Computed values

Q: What does r2SCAN+rVV10 give for perovskite SrTiO3 with 1 Ba for Sr in 4 formula units ((111) film at -2% biaxial strain, space group Pm, pseudocubic axes a ≤ b ≤ c) (remark: not checked against measurements; functionals disagree on how polar it is; for one orientation of the dopants; the cell is polar, so this may be a frozen ferroelectric's response; omits the quantum motion that keeps real SrTiO3 non-polar; includes local shifts around the defects)?
A: The polarization estimated from nominal ionic charges is 7.0 μC cm⁻².

Task: estimate the RPBE//rev-vdW-DF2 result for atomic C adsorbed on Ru(10-15) precovered with 8.9 CO per nm² (1.35 nm² cell) (remark: the same calculation in rev-vdW-DF2 missed its lab check on clean surfaces; the search may have missed a lower arrangement of the layer).
Answer: E_f (vs. CH4(g), H2(g)) 1.52 eV and E_ads − E_ads(clean surface), positive if weaker 0.11 eV

Q: What does ωB97M-V//ωB97X-D3(BJ) give for SH⁻ loss from SiCl(SH)⁻ to form SiCl in the gas phase (remark: not checked against measurements)?
A: The D(0 K) is 2.30 eV.

Q: What does scalar-relativistic r2SCAN give for a pair of neutral Y and Hg atoms in vacuum (putative electronic ground state)?
A: The HOMO energy at 0.35 Å is -3.86 eV, the HOMO energy at 0.4 Å is -1.77 eV, the HOMO energy at 0.45 Å is -2.92 eV, the HOMO energy at 0.5 Å is -3.58 eV, the HOMO energy at 0.6 Å is -2.72 eV and the HOMO energy at 0.7 Å is -3.06 eV.

Q: What does ωB97X-D3(BJ) give for the gas-phase silylation In(CH3)3 + SiH4 → In(SiH3)(CH3)2 + CH4?
A: The new In–Si bond length in the first product is 2.55 Å, the MBO(In–Si) for the new bond in the first product is 0.92, the In Hirshfeld charge (first product) is 0.51 e, the length of the new hydrogen–carbon bond in the second reaction product is 1.10 Å and the Mayer's bond order for the new hydrogen-carbon bond in the second-listed product is 1.00.

Task: estimate the scalar-relativistic r2SCAN result for a pair of neutral Sn and Ir atoms in vacuum (lowest-lying state found, taken as positive with the positive pole at Ir).
Answer: net electric dipole at a pair distance of 0.4 Å 1.94 D, net electric dipole at a pair distance of 0.45 Å 1.26 D, net electric dipole at a pair distance of 0.5 Å -1.46 D, net electric dipole at a pair distance of 0.6 Å 0.43 D, net electric dipole at a pair distance of 0.7 Å -2.20 D and net electric dipole at a pair distance of 0.8 Å -1.76 D

Q: What does PBEsol on r2SCAN+rVV10 geometries give for a shorted metal-insulator-metal capacitor with RuAl(110) electrodes and a wurtzite GaN(0001) dielectric (thickness = 8 cation planes, misfit strain applied to the CsCl-type RuAl electrodes, abrupt interfaces and a single domain assumed) (remark: the same calculation in r2SCAN+rVV10 missed its lab check; the electrode is strained by up to 7.6%; includes any change in the interface's bonding)?
A: The change in electron barrier height on polarisation reversal (pointing away from the electrode minus towards it) is -0.36 eV.

Task: estimate the HSE result for Pd on Si's site in α-quartz SiO2 [P3221] (in its lowest form at each charge) (remark: the supercell may bias an open shell's anisotropy; not checked against measurements).
Answer: sensitivity of the defect formation energy to biaxial tensile strain in the (001) plane, charge state +1, electron chemical potential at the VBM 70 meV/%, lowest slope of formation energy vs. tensile strain among defect orientations, uniaxial stress along [100], charge +1, Fermi level at the valence band maximum -1 meV/% and maximum strain derivative of the defect formation energy over orientations, uniaxial tension along [100], charge state +1, Fermi level at the VBM 52 meV/%

Task: estimate the r²SCAN result for interstitial Cr at the 30° Shockley partial in Si [Fd-3m] (Burgers vector 1/6⟨112⟩, line along ⟨110⟩, glide plane (111), core structure: glide set, with its core atoms paired along the line, one defect per 15.4 Å of line) (remark: this method missed its lab check).
Answer: binding energy to the dislocation (positive = attractive) at a Fermi level 0.14 eV above the VBM 0.41 eV and binding energy to the dislocation (positive = attractive) at a Fermi level 0.73 eV above the VBM 0.39 eV

Q: What does DD-RSH-CAM give for Pt on Zn's site in ZnInGaO4 [R3m]?
A: The zero-phonon line for electron capture in charge state +2 is 2.31 eV, the Franck–Condon shift for electron capture at charge +2 is 1.18 eV, the average phonon energy ⟨ħω⟩ for electron trapping at a defect of charge +2 is 65 meV, the lower bound on the Huang–Rhys factor S for electron capture in charge state +2 is 18.0, the classical nonradiative multiphonon (NMP) barrier for electron capture in charge state +2 is 0.27 eV and the luminescence band maximum for radiative capture of an electron by the defect with charge +2 is 1.13 eV.

Q: What does r2SCAN+rVV10 give for the reaction [C4H10O3Si]H* + RuO4 → [C4H10O3Si]ORuO2(OH)* at a full inhibitor layer of butyltrihydroxysilane (bound by Si(nBu)(OH)3 + NH2* → SiC4H11O3* + NH3; 3.4 per nm²) on a-Si3N4 slab terminated by NH2 (4.3 nm⁻²) and NH (4.3 nm⁻²) (supercell area of 1.16 nm²) (remark: one patch of a glass that a learned potential made; the slab has a lower form)?
A: The H–O distance of the forming or breaking bond in the activated complex is 1.16 Å, the C–O distance of the forming or breaking bond in the activated complex is 2.57 Å and the C–H distance of the forming or breaking bond in the activated complex is 1.43 Å.

Q: What does r²SCAN give for 4H-SiC (P63mc) doped with tellurium to 3.0×10²¹ cm⁻³ (6.25% of the carbon sites) (ordered neutral h-site dopants, 4 Si neighbors, undoped-host lattice (r2SCAN), site sym. 3m, w/o SOC) (remark: not checked against measurements; another form is close in energy, and other methods may prefer it; the valence band edge is ill-defined)?
A: The theoretical mean energy of the Te p level in the gap (above the valence band edge) is 0.59 eV, the theoretical bottom of the Te p level in the gap (above the valence band edge) is 0.26 eV, the theoretical top of the Te p level in the gap (above the valence band edge) is 1.08 eV, the Te p gap-state occupancy is 100 % and the share on Te of the Te p level in the gap is 39 %.

Q: What does ωB97M-V/C-PCM//B3LYP-D4 give for hydrolytic cleavage of the silicon–oxygen bond of the SiO2 model compound Si(OSiH3)2(OCH3)-OSiH3 facilitated by aqueous H3PO4 (3 extra explicit H2O, [etchant] = 1 M, associative alternative to the lowest pathway found) (remark: this method missed its lab check)?
A: The largest free energy barrier at 25 °C measured from the reactants or any preceding minimum is 140.6 kJ mol⁻¹.

Q: What does HSE06 + Boltzmann transport with a constant mean free path give for intermetallic SrZn5 [Pnma] (structure optimized with r2SCAN, axes chosen so that a > c > b) (remark: the same calculation in r2SCAN missed its lab check; a component's sign depends on the scattering that is assumed)?
A: The weak-field ordinary Hall coefficient at 295 K with the magnetic field along the a axis is 4.31 ×10⁻¹⁰ m³/C, the normal Hall coefficient at 295 K (low field along b, negative for n-type conduction) is 3.15 ×10⁻¹⁰ m³/C, the initial slope dρ_H/dB of the ordinary Hall resistivity at 295 K for B ∥ c (negative if electron-like) is 4.95 ×10⁻¹⁰ m³/C and the orientationally averaged weak-field ordinary Hall coefficient at 295 K is 4.14 ×10⁻¹⁰ m³/C.

Q: What does r²SCAN give for an isolated 0.85 nm thick (001) slab of titanium silicide (TiSi2) [Fddd] (a < b < c setting, 4 atomic planes, 300 K, I ∥ [100]) (remark: not checked against measurements)?
A: The ballistic-limit G/W is 6.59 G₀/nm, the ballistic conductance per unit cross-sectional area is 0.599 ×10¹⁵ S/m², the ballistic conductance per unit area relative to bulk is 0.895 and the bulk-normalized conductivity (CRTA, same τ as bulk) is 0.548.

Task: estimate the HSE06 on r2SCAN geometries result for an O atom (bonded to 1 In and 2 Ga; 2.59 Å from the defect) at an O vacancy holding one H (charge -1; as H on metal; the missing O was bonded to 3 In and 1 Ga; nearest metals Ga at 2.0 Å, In at 2.3 Å, In at 2.3 Å, In at 2.8 Å and Zn at 3.5 Å) in amorphous In-Ga-Zn oxide (In:Ga:Zn = 3:2:1) (remark: such values missed their lab check; a learned potential made the glass; it may ionize in a larger cell; metals trap two of the electrons, and in HSE06 such forms are almost never as stable as charge +1; includes a lasting rearrangement of the glass; the sign means little, as η is near 1).
Answer: electric quadrupole coupling constant C_Q of the O-17 nucleus 4.67 MHz

Q: What does r²SCAN give for an O atom (bonded to 1 Ga and 2 Zn; 3.02 Å from the defect) at an O vacancy holding one H (charge -1; as H on metal; the missing O was bonded to 4 Zn; nearest metals Zn at 1.4 Å, Zn at 1.6 Å, Zn at 1.8 Å, Zn at 2.2 Å and Zn at 3.6 Å) in gallium zinc oxide (amorphous, 1 Ga per 5 Zn) (remark: such values missed their lab check; a learned potential made the glass; metals trap two of the electrons, and in HSE06 such forms are almost never as stable as charge +1; the sign means little, as η is near 1)?
A: The electric quadrupole coupling constant C_Q of the O-17 nucleus is 3.42 MHz and the asymmetry ηQ of the quadrupole coupling tensor is 0.94.

Task: estimate the r2SCAN+rVV10 result for a free-standing (111) film of 5 cation layers cut from polar orthorhombic (Pca21) HfO2 (polar axis c, with 2 × (F⁻ added on the positive face and O replaced by F on the negative face) per 45 Å² cell) (remark: the same calculation in HSE06 missed its lab check; the k-mesh can miss a band edge).
Answer: ionisation potential from the bulk valence band maximum at the positively polarised face 6.53 eV and ionisation potential from the bulk valence band maximum at the negatively polarised face 6.48 eV

Task: estimate the rev-vdW-DF2 result for AlH2Cl adsorbed on the Al-terminated (110) surface of γ-TiAl (remark: a bond is so stretched that an adsorbate may be little more than its pieces).
Answer: ΔZPE_ads 0.07 eV, adsorbate net charge from Bader charge analysis -1.36 e, ΔΦ upon adsorption (1 adsorbate per 1.37 nm²) 0.37 eV and highest harmonic wavenumber of the adsorbate 1344 cm^-1

Task: estimate the r²SCAN result for an O atom (bonded to 3 In and 1 Zn; 3.94 Å from the defect) at an O vacancy (charge +2; the missing O was bonded to 2 In and 2 Zn; nearest metals Zn at 2.3 Å, In at 2.5 Å, In at 2.7 Å, Zn at 3.1 Å and Zn at 3.2 Å) in indium zinc oxide (amorphous, 1 In per 1 Zn) (remark: such values missed their lab check; a learned potential made the glass).
Answer: electric quadrupole coupling constant C_Q of the O-17 nucleus 3.01 MHz and asymmetry ηQ of the quadrupole coupling tensor 0.89

Q: What does r2SCAN+rVV10//rev-vdW-DF2 give for dissociation of adsorbed WOI2 into WOI* and I* on Si-terminated t-WSi2(112) (tetragonal) (remark: the same calculation in rev-vdW-DF2 missed its lab check; the surface itself rearranges; no saddle, as the path falls straight to the products; the top lies below the separated reactants or products)?
A: The E_max(proposed path) − E(adsorbed reactant) is -0.19 eV.

Q: What does r2SCAN+rVV10 give for a Si atom (in C6H15O3Si; bonded to 3 O, and to O of the surface) of reacted Si(OEt)4 (split into C6H15O3Si (on Mo and O) and C2H5O (on Mo)) on Mo(110), with half a layer of O in threefold hollows (2×1) (coverage 0.89 per nm²) (remark: other products may be lower)?
A: The shortest Si-O bond distance is 1.61 Å, the maximum bond distance r_max(Si–O) is 1.67 Å, the adsorbate–surface Si–O bond length is 1.62 Å and the height above the topmost non-hydrogen atom of the adsorbate-free surface is 1.8 Å.

Task: estimate the harmonic transition-state theory on optB88-vdW//rev-vdW-DF2 result for the decomposition of adsorbed SiH2N(C(CH3)(NCH3))(CH3) to adsorbed SiHN(C(CH3)(NCH3))(CH3) and an adsorbed hydrogen atom on the silicon-terminated (011) surface of IrSi (indexed with b < a < c) (remark: the same calculation in rev-vdW-DF2 missed its lab check on barriers; the saddle has no imaginary mode on a rigid slab; the barrier may be too low, as DFT didn't follow the whole path).
Answer: log10 of the forward rate coefficient in s⁻¹ at 200 °C 10.2, log10 of the forward rate coefficient in s⁻¹ at 300 °C 10.8, log10 of the forward rate coefficient in s⁻¹ at 400 °C 11.2 and log10 kb (s⁻¹ per site, unit coverages) at 300 °C 6.8

Q: What does r²SCAN give for an O atom (neighbours Ga at 1.83 Å (which has 4 O), Ga at 1.90 Å (4 O), Zn at 1.92 Å (3 O); 2.69 Å from the defect) at an O vacancy holding two H (charge +1; as two H on metals; the missing O was bonded to 1 Ga and 2 Zn; nearest metals Ga at 1.9 Å, Zn at 2.0 Å, Zn at 2.2 Å, Zn at 3.2 Å and Ga at 3.3 Å) in amorphous indium gallium zinc oxide with an atomic ratio of In:Ga:Zn = 1:1:2 (remark: a learned potential made the glass; the structure isn't a minimum in HSE06; this form is never the stable one in HSE06)?
A: The site-projected s spin magnetisation (PAW sphere) is 0.001 electrons and the on-site p spin magnetisation within the PAW radius is 0.060 electrons.

Task: estimate the dielectric-dependent range-separated hybrid r2SCAN result for O replacing one Se atom in isolated 1L puckered GeSe (remark: an unsure charge correction; such values missed their lab check).
Answer: (2+/0) transition level above the valence band -0.31 eV, (2+/0) transition level below the conduction band 2.96 eV, vacuum-aligned ε(+2/0) -5.82 eV, (0/2−) transition level above the valence band 2.19 eV, (0/2−) transition level below the conduction band 0.46 eV and vacuum-aligned ε(0/-2) -3.32 eV

Task: estimate the HSE06-D3(BJ)//r2SCAN+rVV10 result for the etch step (*GeH)(*Si)2SiF + HF(g) + H2O(g) → (*Si)2SiF2 + *GeH2 + H2O(g) (HF breaking the Si-Ge dimer bond, with H2O as the proton's relay) on dimerized Si0.5Ge0.5(100)-(2×1) with all dimer atoms singly capped by hydrogen (Si site with initial bond lengths Si–F 1.62 Å, Si–Si 2.35 and 2.36 Å, Si–Ge 2.46 Å, cleavage of the 2.46 Å bond, 1.22 nm² surface cell) (remark: not checked against measurements; one random arrangement of the alloy).
Answer: total binding energy of the two coadsorbed reactants relative to the free molecules and surface (negative if bound) -0.77 eV, ΔE_rxn with reactants and products at infinite separation -1.33 eV, E(adsorbed products) − E(separated reactants) -1.53 eV and desorption energy E_des of the volatile product 0.19 eV

Q: What does PBEsol + harmonic transition-state theory on rescaled r2SCAN geometries and vibrations give for Cl migration by the interstitial mechanism in Ru2Al3 [I4/mmm] (in the fastest direction, within the (001) plane, under 1 bar of Cl2, as if the solution stayed dilute and no compound formed) (remark: not checked against measurements; reaching this path from the most stable site may cost more)?
A: The log₁₀ of the permeability Φ (atoms m⁻¹ s⁻¹) at 100 °C is -57.2, the log₁₀ of the permeability Φ (atoms m⁻¹ s⁻¹) at 400 °C is -24.0 and the log₁₀ of the permeability Φ (atoms m⁻¹ s⁻¹) at 800 °C is -8.6.

Q: What does HSE06 on r2SCAN geometries give for an O atom (bonded to 4 In at 2.09 to 2.38 Å) in amorphous indium gallium zinc oxide with an atomic ratio of In:Ga:Zn = 10:1:1 (pristine, quenched model 4) (remark: such values missed their lab check; a learned potential made the glass)?
A: The electric quadrupole coupling constant C_Q of the O-17 nucleus is -1.46 MHz.

Q: What does B2GP-PLYP-D3(BJ)//ωB97X-D3(BJ) give for the gas-phase dissociation Si(nPr)(OMe) → Si(nPr) + OCH3 (remark: not checked against measurements)?
A: The bond cleavage energy at 0 K is 4.67 eV.

Task: estimate the scalar-relativistic PBE0 result for a pair of neutral Cr and Pt atoms in vacuum (zero of energy at infinitely separated atoms, lowest electronic state obtained) (remark: not checked against measurements; lacks spin-orbit coupling, which matters here).
Answer: E_int at R = 1 Å 144.4 eV, E_int at R = 1.1 Å 87.69 eV, E_int at R = 1.2 Å 53.47 eV, E_int at R = 1.3 Å 32.27 eV, E_int at R = 1.4 Å 19.26 eV and E_int at R = 1.5 Å 11.01 eV

Task: estimate the DD-r2SCAN result for a chlorine-on-nitrogen substitution (Cl_N) in wurtzite AlN [P6_3mc] (ground-state configuration in each charge state) (remark: not checked against measurements).
Answer: V_rel (q = +1, EF = VBM) 13.7 Å³, charge-state +1 relaxation volume, Fermi level pinned to the conduction band edge 20.7 Å³, sensitivity of the defect formation energy to biaxial tensile strain in the (001) plane, charge state +1, electron chemical potential at the VBM -165 meV/%, lowest slope of formation energy vs. tensile strain among defect orientations, uniaxial stress along [100], charge +1, Fermi level at the valence band maximum -66 meV/% and maximum strain derivative of the defect formation energy over orientations, uniaxial tension along [100], charge state +1, Fermi level at the VBM -44 meV/%

Q: What does r²SCAN give for a Ga atom (bonded to 4 O at 1.79 to 1.88 Å) in amorphous indium gallium zinc oxide with an atomic ratio of In:Ga:Zn = 2:1:1 (pristine, quenched model 5) (remark: such values missed their lab check; a learned potential made the glass)?
A: The quadrupole interaction constant C_Q of the ⁷¹Ga nucleus is -14.5 MHz and the asymmetry ηQ of the quadrupole coupling tensor is 0.75.